{"formula": "K2OsO2Cl4", "sg": "I4/mmm, #139", "case": "(101) facet, slab thickness = 21.7 Å", "xc": "hybrid DFT (HSE06)", "mean nearest-neighbor separation [Å]": 2.289, "slab thickness between the outermost nuclei [Å]": 19.79, "closest atom–atom distance [Å]": 1.720}
{"formula": "MgRh2Pt", "sg": "P4/mmm", "case": "Pb substituting for Mg, 1 in 8", "xc": "DFT (LDA)", "remark": "doubtful: it includes the strain energy of another functional's geometry", "substitutional energy [eV]": 1.72}
{"formula": "Ca4Mg3", "sg": "R-3, #148", "case": "(11-20) facet, slab thickness = 14.9 Å", "xc": "hybrid DFT (HSE06)", "calculated E_g [eV]": 0.00}
{"formula": "Cd2CuP2O8", "sg": "P-1, #2", "case": "(001) facet, slab thickness = 19.5 Å", "xc": "DFT (LDA)", "remark": "doubtful: it includes the strain energy of another functional's geometry", "γ_surf [J m-2]": 0.16}